When the (10-11) surface plane of magnesium hafnate (space group R-3) (13.1 Å thin film) is calculated with DFT (LDA) (remark: doubtful: it includes the strain energy of another functional's geometry), the surface energy γ is 1.7 J m-2.
When the (11-20) surface plane of IrRuMoO6 (space group P3m1) (6.9 Å thin film) is calculated with DFT-PBEsol (remark: doubtful), the WF is 4.7 eV.
When Ge on the Sn site in Sn3Au2Pt (space group R-3c) (site fraction 1/12) is calculated with DFT-PBEsol, the substitution energy E_sub is 0.5 eV.
When N substituting for S (site 1 of 4) in 6R-TaS2 (space group R3m) (1 in 16) is calculated with vdW-DF2 (remark: doubtful: it includes the strain energy of another functional's geometry), the substitution energy E_sub is 0.1 eV.
We ran DFT-PBEsol on a (001)-oriented film of AlCuV (thickness ~8 Å, Au replacing the outermost Cu atoms) and found that its calculated bandgap is 0.0 eV.
We ran DFT-PBEsol on MoFeRhNi (space group I-4m2) and found that its lattice parameter along the a axis is 3.642 Å, its c lattice constant is 7.533 Å, its density ρ is 10.42 g/cm^3, its mean NN distance is 2.575 Å and its minimum interatomic distance is 2.575 Å.
We ran hybrid DFT (HSE06) on Zn4Ge4SiAs7 (space group P1) (two solute atoms near each other) (remark: doubtful: it includes the strain energy of another functional's geometry) and found that its E(pair) − E(isolated defects) is -0.136 eV.
When the (100) surface plane of AlCuNi2 (space group I4/mmm) (5.6 Å thin film) is calculated with DFT (LDA), the calculated bandgap is 0.0 eV.
When Cd substituting for Co in Co (space group Fm-3m) (1 in 27) is calculated with DFT (r2SCAN), the DOS within ~0.4 eV of E_F is 0.693 states/eV per atom, the DOS spin polarization near E_F is -65.54 %, the total spin magnetic moment of the cell is 47.91 Bohr magnetons and the highest spin moment of any atom is 1.950 Bohr magnetons.
We ran HSEsol on the (101) surface plane of RhLaSb2 (space group P4/nmm) (12.0 Å thin film) and found that its WF is 4.2 eV.
When an atomically thin sheet of Mo3Ta3S5NSe6 (large pair separation) is calculated with r2SCAN+SOC, the DOS within ~0.4 eV of E_F is 0.455 states/eV per atom.
When the (010) surface plane of Mn6V5Ge (space group Cmmm) (12.0 Å thin film) is calculated with r2SCAN+rVV10 (remark: doubtful), the WF is 4.7 eV.
When the (10-10) surface plane of Mo7Ta (space group R-3m) (6.4 Å thin film) is calculated with DFT-PBEsol, the WF is 4.1 eV.
When a neutral vacant Pd site (10-fold site) in Bi2InPd7Te2 (space group I4/mmm) (cell size N_atoms = 24) is calculated with DFT (r2SCAN), the DOS within ~0.4 eV of E_F is 0.417 states/eV per atom.
When BiGaBa6Sb (space group P-6) is calculated with SCAN, the DOS within ~0.4 eV of E_F is 0.960 states/eV per atom.
When the (10-10) surface plane of Cu4PtCo (space group P-3m1) (6.7 Å thin film) is calculated with EAM (force field), the surface energy γ is 2.0 J m-2.
When a (11-20)-oriented film of PdBaP (with a thickness of about 8 Å, orientation given in the ordered crystal's own axes) is calculated with BEEF-vdW, the WF is 3.4 eV.
When the (101) surface plane of AlAu (space group P4/nmm) (8.8 Å thin film) is calculated with DFT (r2SCAN), the WF is 4.3 eV.
When Sn on the P site (site 1 of 2) in Cu3P2O8 (space group R3) (site fraction 1/4) is calculated with DFT (r2SCAN) (remark: not the ground state), the highest spin moment of any atom is 0.664 Bohr magnetons.
We ran r2SCAN+rVV10 on PdNiCuIn2 (space group P3m1) and found that its DOS within ~0.4 eV of E_F is 0.447 states/eV per atom.
When Pd on the Ni site (11-fold site) in ZnNi2Y (space group Pmma) (6.25% Pd doping) is calculated with DFT (r2SCAN), the DOS within ~0.4 eV of E_F is 0.665 states/eV per atom.
We ran HSE12s on Cd on the B site (next to 4 N) in B5N4As (space group Imm2) (site fraction 1/25) and found that its DOS within ~0.4 eV of E_F is 0.031 states/eV per atom.
When Hf substituting for Ta in TaIrCoAl (space group P4mm) (1 in 8) is calculated with PET-OMat-S (machine-learned potential), the substitution energy E_sub is -0.3 eV.
When the (010) surface plane of HgCd4S4Se (space group Imm2) (4.2 Å thin film) is calculated with PBEsol+D3(BJ), the calculated minimum direct energy gap is 1.965 eV.
When Ba on the Ca site in ZrY2CaAs4 (space group P2/m) (site fraction 1/4) is calculated with DFT (r2SCAN), the substitution energy E_sub is 1.3 eV.
We ran B3LYP on Bi3SbSeTe5 (space group Pm) and found that its 50th-percentile optical transition energy is 2.776 eV.
We ran MACE-MPA-0 (machine-learned potential) on Zr2Ta3Ge4 (space group P21/c) and found that its formation energy per atom is -0.6 eV atom⁻¹.
We ran HSE03 on the (001) surface plane of AlSiP3 (space group Pnma) (12.1 Å thin film) and found that its calculated bandgap is 0.8 eV.
We ran DFT (LDA) on OsTlOCl4 (space group C2/m) and found that its average volume per atom is 20 Å³/atom.
When the (110) surface plane of B2 AlPt (10.8 Å thin film) is calculated with PET-OMat-S (machine-learned potential), the surface energy γ is 0.9 J m-2.
We ran hybrid DFT (HSE06) on the (010) surface plane of CuSr2 (space group C2/m) (4.3 Å thin film) and found that its WF is 2.6 eV.
When the (110) surface plane of SnVNbTi (space group F-43m) (6.8 Å thin film) is calculated with DFT (r2SCAN) (remark: doubtful), the mean NN distance is 2.768 Å, the film thickness t from the outermost nuclear positions is 4.846 Å and the minimum interatomic distance is 2.734 Å.